DFT results

BaMg2P2O8 (P-3), (10-11) surface, film thickness 4.0 Å | r²SCAN | calculated smallest valence-to-conduction band gap at the same k-point 4.904 eV
ScPS4 (P-1) | HSE06+D3 | calculated smallest valence-to-conduction band gap at the same k-point 3.040 eV | reciprocal of the direction-averaged inverse hole effective mass 1.308 m₀
Ga3Al2PAs4 (Cm), (010) surface, 4.0 Å film | HISS+SOC | calculated smallest valence-to-conduction band gap at the same k-point 2.745 eV
Li2BrI (I-42d), (110) surface, film thickness 8.6 Å | HSE | calculated smallest valence-to-conduction band gap at the same k-point 5.600 eV
RbIO2F2 (Pca21), (100) surface, 12.7 Å film | HSE | calculated smallest valence-to-conduction band gap at the same k-point 5.728 eV
ZnAlAsSe (R3m), (11-20) surface, film thickness 4.0 Å | HSE12s | calculated smallest valence-to-conduction band gap at the same k-point 3.321 eV
TlTaF6 (Fm-3m), (001) surface, film thickness 9.4 Å | HISS | calculated smallest valence-to-conduction band gap at the same k-point 7.437 eV
NaCuC2 (P4/mmm), (110) surface, film thickness 10.5 Å | r²SCAN | calculated smallest valence-to-conduction band gap at the same k-point 1.406 eV
Ca3SeC3 (P-6m2), (11-20) surface, 4.0 Å film | HSE | calculated smallest valence-to-conduction band gap at the same k-point 1.516 eV
MgCdTe2 (Pmc21), (110) surface, 15.8 Å film | HSE12s | calculated smallest valence-to-conduction band gap at the same k-point 2.621 eV
PbAl2ZrO6 (P-3m1), (11-20) surface, film thickness 6.9 Å | HSE | calculated smallest valence-to-conduction band gap at the same k-point 2.707 eV
YTlSSe (P63mc), (11-20) surface, film thickness 8.0 Å | r²SCAN | calculated smallest valence-to-conduction band gap at the same k-point 2.333 eV